PdSeS (010) in P21/c, monoclinic, d_slab = 5.7 Å / GGA-PBEsol / surface energy 0.42 J/m^2
HfNiGe in I-4m2, tetragonal, neutral nickel-on-hafnium antisite (Ni_Hf), biaxial ε∥ = +2%, (001) plane in the ordered lattice's basis, cell size 24 atoms / GGA-PBEsol (remark: doubtful: the moment doesn't fit the electron count, so bands are partly filled on this k-mesh) / total spin magnetic moment of the cell 1.414 μB / largest local spin magnetic moment μ_spin 0.651 μB
hcp scandium (0001) in P63/mmc, hexagonal, d_slab = 5.1 Å / LDA / electron work function 3.55 eV [expt.: Sc (P63/mmc): work function = 3.51 eV]
TiCoCuAl (110) in Pmm2, orthorhombic, d_slab = 6.5 Å / r²SCAN / mean nearest-neighbour distance 2.397 angstrom / film thickness (nucleus to nucleus) 4.642 angstrom / smallest interatomic separation 2.345 angstrom
B27 titanium monosilicide (100), d_slab = 9.7 Å / LDA / electron work function 2.90 eV
MgIrAl2 in Fm-3m, Ag substituting for Mg, 1 in 8 / GGA-PBE / DOS within ~0.4 eV of EF 0.271 states/eV per atom
C14 Mg2Y in P63/mmc, (10-10) surface, 5.2 Å film / GGA-PBEsol / surface energy 0.95 J/m^2
ordered Ge0.5Si0.5O2 (110) in C2221, orthorhombic, d_slab = 5.1 Å / GGA-PBE / ionization energy 8.43 eV